## β-SiC, Au_{i} center
DFT (r2SCAN) results
remark: the guest may have taken a host atom's site; this charge state isn't settled
nearest-neighbour distance dNN of Au (neighbour: C), charge +3: 2.06 Å